Computed values

Ag2NiSn, (100) film, about 9 Å thick (on the ordered crystal's own axes)
functional: r²SCAN
work function φ: 4.53 eV

carbon (C), N_C center in a sheet, 1-in-32 replacement
functional: PBEsol
work function φ: 3.66 eV

Sn4Ni3 [C2/m, monoclinic], (001) face, d_slab = 10.0 Å
functional: PBEsol
work function φ: 4.37 eV

CuSnO2 [P4mm, tetragonal], 2D sheet, 2-layer-thick film
functional: PBE+D3(BJ)
remark: doubtful
work function φ: 4.97 eV

AuAl [P21/m], (010) surface, 8.7 Å film
functional: LDA
work function φ: 4.46 eV

Pt2SSe2Te [P3m1], sheet, 3 layers
functional: PBE+D3(BJ)
remark: doubtful
work function φ: 4.71 eV

Ti2STeSe2, sheet
functional: LDA
work function φ: 5.35 eV

NiCo2VSi2 [P21/m, monoclinic], (010) face, d_slab = 3.5 Å
functional: PBE
work function φ: 4.36 eV

MnP-type nickel monosilicide [Pnma, orthorhombic], (001) face, d_slab = 8.3 Å
functional: PBE
work function φ: 4.48 eV
experiment: NiSi (Pnma): work function = 4.7 eV

antimony trisulfide (Sb2S3), Sn_Sb center (3-fold site) in a sheet, 1-in-12 replacement
functional: PBEsol
work function φ: 5.65 eV

CuAl [C2/m, monoclinic], (001) face, d_slab = 21.6 Å
functional: rVV10
work function φ: 4.61 eV

Bi2Sb2SeTe5, Te_Sb^0 center (next to 6 Te) in a sheet, supercell of 20 atoms
functional: r²SCAN
remark: doubtful
work function φ: 4.81 eV

Hf4C3N [R-3m], (11-20) surface, 4.9 Å film
functional: PBE
work function φ: 3.51 eV

nickel oxide (NiO), (001)-oriented film, around 8 angstroms thick, outermost nickel swapped out for zinc
functional: WC
work function φ: 3.94 eV

Zr4CN3 [C2/m], (010) surface, 8.0 Å film
functional: r²SCAN
work function φ: 3.68 eV

Ni3Sn [Pmmn], (100) surface, 4.2 Å film
functional: LDA
work function φ: 4.83 eV